Crystal & Case & Functional & Remark & Thermochemical threshold energy at 0 K [eV] \\
\hline
gas-phase dissociative ionization e⁻ + AlH2(nBu) → AlH2 + nBu⁺ (rearranged) + 2 e⁻ & - & CCSD(T)//ωB97X-D3(BJ) & not checked against measurements & 10.46 \\
dissociative electron attachment to gas-phase SOBr$_{2}$ yielding Br⁻ and SOBr & - & PBE0-D3(BJ)//ωB97X-D3(BJ) & not checked against measurements & -1.61 \\
gas-phase ion-pair formation e⁻ + RhCp(C2H4)(CO) → RhCp(C2H4)⁻ + CO⁺ + e⁻ & - & PBE0-D3(BJ)//ωB97X-D3(BJ) & not checked against measurements & 15.21 \\
gas-phase reaction e + MoI$_{2}$ → MoI + I⁺ + 2e & - & PBE0-D3(BJ)//ωB97X-D3(BJ) & not checked against measurements; includes a large, rough spin-orbit shift & 12.94 \\
the gas-phase ion-pair formation e⁻ + InH(OMe)2 → InH(OMe)⁻ + OCH3⁺ (rearranged) + e⁻ & - & B2GP-PLYP-D3(BJ)//ωB97X-D3(BJ) & not checked against measurements & 8.51 \\
gas-phase dissociative ionization e⁻ + ZrMe4 → ZrMe3⁺ + CH3 + 2 e⁻ & - & B2GP-PLYP-D3(BJ)//ωB97X-D3(BJ) & not checked against measurements & 9.46 \\
the gas-phase dissociative ionization e⁻ + SiOI2 → SiI2 + O⁺ + 2 e⁻ & - & r2SCAN-D4//ωB97X-D3(BJ) & not checked against measurements & 19.33 \\
gas-phase dissociative ionization e⁻ + ZnEt → Zn⁺ + C2H5 + 2 e⁻ & - & B2GP-PLYP-D3(BJ)//ωB97X-D3(BJ) & not checked against measurements & 9.71 \\
electron-attachment-induced fragmentation of vapor-phase C$_{2}$H$_{5}$I into CH$_{3}$CHI⁻ and neutral H & parent molecule: iodoethane & B2GP-PLYP-D3(BJ)//ωB97X-D3(BJ) & not checked against measurements & 3.27 \\
gas-phase dissociative electron attachment e⁻ + HfCl(NMe2)3 → HfCl(NMe2)2 + NMe2⁻ & - & ωB97M-V//ωB97X-D3(BJ) & not checked against measurements & 3.76 \\
gas-phase dissociative electron attachment e⁻ + GeMeCl3 → GeMeCl2⁻ + Cl & - & PBE0-D3(BJ)//ωB97X-D3(BJ) & not checked against measurements & 1.20 \\
gas-phase dissociative ionization e⁻ + GaMe2(StBu) → GaMe2 + StBu⁺ (rearranged) + 2 e⁻ & - & r2SCAN-D4//ωB97X-D3(BJ) & not checked against measurements & 9.76 \\